Computed values

DFT-PBEsol gives TiVO4 (space group Pnc2) (-1.2% biaxial strain in the (100) plane) a d_max from V to its first coordination shell of 1.979 angstrom and a relative change in the (100) interplanar spacing of 1.043 %.

rSCAN gives tungstia (WO3) (space group Pm-3m) ((001)-plane biaxial strain: +1%, cell clamped out of plane) a strain energy E_s of 5.348 meV per atom and an avg. in-plane stress (+ = tension) of 6.731 GPa.

DFT-r2SCAN gives Cu2ZnSnS3Se (space group P1) (uniaxial strain ∥ [010]: +3.6%) an average volume per atom of 20.8 Å³ per atom.

DFT-PBEsol predicts that Ca2HfVO6 (space group P4/mmm) (on the lattice of Ca2TiVO6) (remark: doubtful) has a net spin moment of 0.07 μB/atom.

PET-MAD-S 1.6 (machine-learned potential) gives ordered ZnSe0.5Te0.5 (space group P3m1) an average volume per atom of 25.6 Å³ per atom.

DFT-PBE predicts that ordered Si0.5Ge0.5 (space group Pmma) (biaxially strained by -3% in the (010) plane) has a lowest zone-center optical phonon frequency (negative if imaginary) of 93.25 1/cm.

DFT-PBEsol predicts that Sr2ZrO4 (space group I4/mmm) (with the lattice vectors of Sr2IrO4) has a mean NN distance of 2.100 angstrom and a ⟨d⟩ from the Zr site to its 6 NNs of 2.002 angstrom.

DFT (LDA) predicts that Ge4SSe2Te (space group Pm) (uniaxial strain ∥ [001]: +4.5%) has an effective mass of electrons of 0.26 m_e.

DFT-PBE gives HfV3O8 (space group P2/m) a ρ of 5.878 g/cm3, a mean NN distance of 1.945 angstrom, an a-axis lattice constant of 4.653 angstrom, a b-axis length of 2.982 angstrom, a c of 9.353 angstrom and a conventional unit-cell parameter β of 90.31 degrees.

DFT-PBE predicts that ordered Ga0.25Sc0.75N (space group Cm) has a calculated E_g^dir of 1.353 eV.

DFT-PBE predicts that NbReP (space group Pnma) has an average volume per atom of 14.8 Å³ per atom.

HSE06@PBE gives SrSeO4 (space group F-43m) a calculated E_g^dir of 4.784 eV.